First-principles data

crystal & symmetry & system & functional & remark & result \\
\hline
cubic Laves phase YbCo$_2$ & - & substitutional Ni on the Co site, substituted fraction x = 1/16 & DFT (LDA) & doubtful: it includes the strain energy of another functional's geometry & ΔE$_{sub}$ -0.5 eV \\
Al1 Ba1 Cu2 & - & (11$\bar{2}$0)-cut slab, around 13 Å in thickness, indices relative to the ordered structure's axes, outermost Ba exchanged for La & DFT (PBEsol) & - & mean NN distance 2.631 Å; thickness d from the bottommost to the topmost atom 10.58 Å; distance from a substituent to the closest unsubstituted atom of the slab 3.025 Å \\
triclinic Al1 As1 In5 N5 & P1, No. 1 & neutral In monovacancy (site 3 of 5), vs. pure elements, 24 atoms/cell & mBEEF & doubtful: it includes the strain energy of another functional's geometry & defect formation energy 4.7 eV \\
AlN & Fm-3m & Fe substituting for Al, 1 in 16 & BEEF-vdW & doubtful: it includes the strain energy of another functional's geometry & ΔE$_{sub}$ 4.1 eV \\